When P_Se in S1 Se1 Tl1 Y1 [P63mc] (1/8 substitution) is calculated with DFT-PBEsol, the substitution energy is 2.33 eV.
When Mg substituting for Ca (15-fold site) in Ca2Ni12P7 [P-6] (1 in 4) is calculated with MS-B86bl (remark: doubtful: it includes the strain energy of another functional's geometry), the substitution energy is 1.10 eV.
When Al_Ni (site 1 of 2) in Ni2 P3 Zr2 [P-1] (1/8 substitution) is calculated with DFT-HSE06 (remark: doubtful: it includes the strain energy of another functional's geometry), the substitution energy is 0.75 eV.
We ran DFT-PBEsol on Se_C (site 2 of 2) in B3 C4 Lu4 [P2/m] (1/16 substitution) and found that its substitution energy is 0.99 eV.
When Pb_Ti in rhombohedral BaTiO3 [R3m] (1/7 substitution) is calculated with rMS-RPBEl (remark: doubtful: it includes the strain energy of another functional's geometry), the substitution energy is 7.56 eV.
When Co_Pt (site 2 of 2) in Pt3 Si1 [Pnma] (1/24 substitution) is calculated with r2SCAN+rVV10 (remark: doubtful: it includes the strain energy of another functional's geometry), the substitution energy is 0.61 eV.
When Ti substituting for In (site 2 of 2) in In3Te4 [R-3m] (1 in 12) is calculated with GAM (remark: doubtful: it includes the strain energy of another functional's geometry), the substitution energy is 0.05 eV.
We ran PET-MAD-S 1.6 (machine-learned potential) on Ta_Nb in N4 Nb1 Zr3 [R-3m] (1/4 substitution) and found that its substitution energy is 0.16 eV.